HfTiNbZn [P4mm] | mBEEF | density of states N(E) averaged over approximately EF ± 0.2 eV: 1.110 states/eV per atom | ⟨vF⟩: 3.301 10⁵ m/s
CaMgZnAl [F4̄3m], at 1.5 GPa | DFT (r2SCAN) | density of states N(E) averaged over approximately EF ± 0.2 eV: 0.272 states/eV per atom | ⟨vF⟩: 10.08 10⁵ m/s
Y₄RuAg₃ [P4/mmm] | DFT (LDA) | density of states N(E) averaged over approximately EF ± 0.2 eV: 0.720 states/eV per atom
BaZn4GeSi2 [P4/mmm] | DFT-PBEsol | density of states N(E) averaged over approximately EF ± 0.2 eV: 0.215 states/eV per atom